{"formula": "beryllium zinc telluride BeZn2Te3", "sg": "P3m1", "case": "pressurized to 0.5 GPa", "xc": "HSE06", "calculated electronic band gap [eV]": 2.73}